We ran LAK on r2SCAN geometries on a Ga atom (bonded to 4 O; 3.60 Å from the defect) at an O vacancy holding one H (charge -1; as H on metal; the missing O was bonded to 1 In, 1 Ga and 1 Zn; nearest metals Zn at 1.6 Å, Ga at 2.0 Å, In at 2.5 Å, Ga at 3.2 Å and Zn at 3.7 Å) in a-InGaZnO4 at a low density of 4.75 g/cm³ (remark: such values missed their lab check; a learned potential made the glass; metals trap two of the electrons, and in HSE06 such forms are almost never as stable as charge +1) and found that its ⁷¹Ga quadrupole coupling C_Q (eQV_zz/h) is -12.7 MHz.